{"formula": "bare Ru(0001)", "case": "bis(ethylcyclopentadienyl)ruthenium adsorbed on a full inhibitor layer of (dimethylamino)dimethyl(3,3,3-trifluoropropyl)silane (bound by SiMe2(C2H4CF3)(NMe2) → SiC7H15NF3* + ½ H2; 1.9 per nm²), less one molecule per cell,, 1.57 nm² cell", "xc": "rev-vdW-DF2//r²SCAN+rVV10", "remark": "not checked against measurements", "energy of molecular adsorption, with negative values meaning bound [eV]": -1.37}
{"formula": "TiN(111) slab with NH groups filling all the positions that would continue the N sublattice", "case": "bis(cyclopentadienyl)ruthenium adsorbed, 0.93 nm² periodic slab model", "xc": "RPBE//r²SCAN+rVV10", "remark": "not checked against measurements", "energy of molecular adsorption, with negative values meaning bound [eV]": 0.33}
{"formula": "amorphous Si3N4 with 4.3 NH2 and 4.3 NH per nm²", "case": "MoCl5 adsorbed on a full inhibitor layer of phenol (bound by phenol → C6H5O* + H*; 1.7 per nm²), less one molecule per cell,, 1.16 nm² cell", "xc": "HSE06-D3(BJ)//r²SCAN+rVV10", "remark": "not checked against measurements; its electronic state is in doubt; one patch of a glass that a learned potential made; the slab has a lower form", "energy of molecular adsorption, with negative values meaning bound [eV]": -1.74}
{"formula": "amorphous HfO2 with 6.7 OH/nm²", "case": "tetrakis(dimethylamido)hafnium adsorbed on a full inhibitor layer of (dimethylamino)dimethyl(3,3,3-trifluoropropyl)silane (bound by SiMe2(C2H4CF3)(NMe2) + H* → SiC5H10F3* + C2H7N; 1.7 per nm²), less one molecule per cell,, 1.19 nm² periodic slab model", "xc": "r²SCAN+rVV10", "remark": "not checked against measurements; one patch of a glass that a learned potential made", "energy of molecular adsorption, with negative values meaning bound [eV]": -1.36}
{"formula": "clean copper (100) surface", "case": "tricarbonyl(trimethylenemethane)ruthenium adsorbed on a full inhibitor layer of (dimethylamino)trimethylsilane (bound by SiMe3(NMe2) → SiC5H14N* + ½ H2; 2.0 per nm²), less one molecule per cell,, 1.01 nm² periodic slab model", "xc": "r²SCAN+rVV10", "remark": "not checked against measurements", "energy of molecular adsorption, with negative values meaning bound [eV]": -1.50}
{"formula": "SiOCH, modeled as methylated amorphous SiO2 with 2.8 Si-CH3 and 1.4 OH per nm²", "case": "bis(ethylcyclopentadienyl)ruthenium adsorbed on a full inhibitor layer of (3-aminopropyl)triethoxysilane (bound by APTES + H* → SiC7H18NO2* + C2H6O; 0.7 per nm²), 1.45 nm² periodic slab model", "xc": "HSE06-D3(BJ)//r²SCAN+rVV10", "remark": "not checked against measurements; one patch of a glass that a learned potential made; the slab may have a lower form", "energy of molecular adsorption, with negative values meaning bound [eV]": -0.92}
{"formula": "clean tungsten (110) surface", "case": "HfCl4 adsorbed on a full inhibitor layer of (tert-butyl)(dimethylamino)dimethylsilane (bound by SiMe2(tBu)(NMe2) → SiC8H20N* + ½ H2; 2.0 per nm²), 1.48 nm² periodic slab model", "xc": "optB88-vdW//r²SCAN+rVV10", "remark": "not checked against measurements; it binds more strongly between the inhibitors", "energy of molecular adsorption, with negative values meaning bound [eV]": -0.65}
{"formula": "disordered RuO2 adlayer on Ru(0001) with surface OH coverage of 3.8 per nm² (model of native RuOx on Ru)", "case": "H2O adsorbed on a full inhibitor layer of (dimethylamino)trimethylsilane (bound by SiMe3(NMe2) + H* → SiC3H9* + C2H7N; 2.5 per nm²), 1.57 nm² periodic slab model", "xc": "optB88-vdW//r²SCAN+rVV10", "remark": "r2SCAN+rVV10 missed its lab check on layers' densities and losses; its electronic state is in doubt; one patch of a glass that a learned potential made", "energy of molecular adsorption, with negative values meaning bound [eV]": -0.78}
{"formula": "amorphous Ta2O5 at 4.7 OH per nm² with surface O-MoOF3* formed via O-H* + MoOF4 → O-MoOF3* + HF", "case": "H2 adsorbed, 1.27 nm² periodic slab model", "xc": "HSE06-D3(BJ)//r²SCAN+rVV10", "remark": "not checked against measurements; one patch of a glass that a learned potential made; the precursor's own reaction is doubtful; the slab has a lower form", "energy of molecular adsorption, with negative values meaning bound [eV]": -0.08}
{"formula": "amorphous Al2O3 with 7.2 OH/nm²", "case": "H2 adsorbed on a full inhibitor layer of butyltrihydroxysilane (bound by Si(nBu)(OH)3 + OH* → SiC4H11O3* + H2O; 3.6 per nm²), 1.11 nm² periodic slab model", "xc": "r²SCAN+rVV10", "remark": "this method missed its lab check on layers' densities and losses; one patch of a glass that a learned potential made; the slab has a lower form", "energy of molecular adsorption, with negative values meaning bound [eV]": -0.01}
{"formula": "adsorbate-free (111) surface of CoSi2 whose outermost trilayer is Si-Co-Si", "case": "MoCl5 adsorbed, 1.10 nm² periodic slab model", "xc": "rev-vdW-DF2//r²SCAN+rVV10", "remark": "not checked against measurements; a lower, reacted state exists", "energy of molecular adsorption, with negative values meaning bound [eV]": -2.43}
{"formula": "clean molybdenum (110) surface", "case": "dicarbonyl(cyclopentadienyl)cobalt adsorbed, 1.12 nm² periodic slab model", "xc": "rev-vdW-DF2//r²SCAN+rVV10", "remark": "this method missed its lab check on desorption; a structure isn't fully relaxed; the adsorbed molecule has a nearly broken bond", "energy of molecular adsorption, with negative values meaning bound [eV]": -4.38}
{"formula": "a-MoO3 surface (4.1 OH nm⁻²) representing the native oxide of molybdenum", "case": "MoCl5 adsorbed on a full inhibitor layer of butylphosphonic acid (bound by BuPO3H2 + OH* → PC4H10O3* + H2O; 3.4 per nm²), less one molecule per cell,, 1.46 nm² periodic slab model", "xc": "optB88-vdW//r²SCAN+rVV10", "remark": "not checked against measurements; includes a rearrangement of the surface; one patch of a glass that a learned potential made; the reference layer relaxed to a lower form", "energy of molecular adsorption, with negative values meaning bound [eV]": -1.21}
{"formula": "hydroxylated monoclinic ZrO2(-111), with 4.5 bridging OH per nm², carrying the product of Ru(acac)2(CO)2 → Ru(acac)(CO)2* + acac*", "case": "H2 adsorbed, 1.33 nm² periodic slab model", "xc": "r²SCAN+rVV10", "remark": "not checked against measurements; the precursor's own reaction is doubtful", "energy of molecular adsorption, with negative values meaning bound [eV]": -0.08}
{"formula": "θ-TaN(0001), with a full layer of NH in the places of the next N", "case": "MoCl5 adsorbed, 0.89 nm² periodic slab model", "xc": "optB88-vdW//r²SCAN+rVV10", "remark": "not checked against measurements; crowded by its periodic images; includes a change of the surface's moments; its electronic state is in doubt; the adsorbed molecule is an ion", "energy of molecular adsorption, with negative values meaning bound [eV]": -1.69}
{"formula": "Cu2O(100) with 5.6 bridging OH per nm² (a model of copper's native oxide), carrying the product of Mo(C6H6)2 → C12H11Mo* + H* (by C-H scission)", "case": "H2 adsorbed, 1.43 nm² periodic slab model", "xc": "r²SCAN+rVV10", "remark": "not checked against measurements; the precursor's own reaction is doubtful", "energy of molecular adsorption, with negative values meaning bound [eV]": -0.11}